Calculated properties

## ScNb3C2P2 [P3m1]
DFT-HSE06 results
V/N: 13.7 Å^3/atom